r2SCAN predicts that MnCu2P2 (P-3m1) has a transport spin polarisation P_t of 54 %, a smallest principal plasma frequency of 5.44 eV, a max. eigenvalue of the ω_p tensor of 5.67 eV, a ρ × λ of 11.7 10⁻¹⁶ Ω m², a minimum ρλ over the transport axes of 11.5 10⁻¹⁶ Ω m² and a worst-axis ρλ product of 12.3 10⁻¹⁶ Ω m².
r2SCAN predicts that trigonal Sc2PCl2 (No. 164) has an electrical resistivity due to phonon scattering at room temperature in the direction of highest conductivity, calculated with r²SCAN of 18.14 micro-ohm cm, a maximum-to-minimum directional resistivity ratio from the r²SCAN functional of 107.88, a phonon-limited resistivity at 77 K from the Ziman formula (r2SCAN) of 2.85 micro-ohm cm, a r2SCAN phonon-limited TCR at room temperature of 0.391 % per K, a Drude relaxation time at room temperature (r2SCAN) of 16.2 fs and a ħω_p (r²SCAN) of 3.34 eV.
HSE06 gives Na2CO3 (Cc) a theoretical band-gap energy of 6.19 eV.
r2SCAN gives monoclinic CoRbCsH5 (No. 11) an enthalpy of formation of -0.20 eV atom⁻¹.
PBEsol gives monoclinic NbAlO4 (remark: without LO-TO splitting) a highest optical phonon frequency at Γ of 920 cm^-1.
a learned potential, harmonic, on a structure that the potential relaxed and DFT didn't predicts that K3Cd2ZnSb3 (P-62m) has a frequency of the softest zone-centre optic mode with a machine-learning interatomic potential (negative when imaginary) of 32 cm^-1, an ω_max(Γ) (MLIP, no LO-TO splitting) of 202 cm^-1, a lowest cell-doubling zone-boundary phonon frequency (MLIP, imaginary modes shown as negative) of 25 cm^-1, a wavenumber of the largest imaginary mode from a machine-learned force field (written as negative, 0 if absent) of 0 cm^-1, a maximum phonon frequency (machine-learning potential) of 207 cm^-1 and an average vibrational frequency calculated with a machine-learned force field of 104 cm^-1.
LDA gives tetragonal Pb3AgK (No. 107) a mean atomic volume of 29.8 Å³ per atom.
r2SCAN+rVV10 predicts that tetragonal Ga6CaSr (No. 119) has an enthalpy of formation of -0.51 eV atom⁻¹.
anisotropic Eliashberg theory in PBEsol gives orthorhombic Lu2LiS3 (No. 71) a superconducting transition temperature from anisotropic Eliashberg theory of 0.0 K.
HSE06 gives LiRhSe2 (R-3m) a theoretical band-gap energy of 1.51 eV.
As measured, Sb2S3 (amorphous) has a formation enthalpy of -147.3 kJ/mol (298 K, orange). r2SCAN gives monoclinic Sb2S3 (No. 11) an enthalpy of formation of -0.28 eV atom⁻¹.
r2SCAN gives orthorhombic Ti2NdNaO6 (No. 63) an electronic dielectric constant of 5.78, a wavenumber of the softest optical phonon of -122 cm^-1, a highest zone-centre phonon wavenumber with the longitudinal-optical (LO) correction of 829 cm^-1, a refractive index for light polarised along the slowest principal axis of 2.44 and a maximum principal-axis Born charge Z* for Ti of 7.92 e.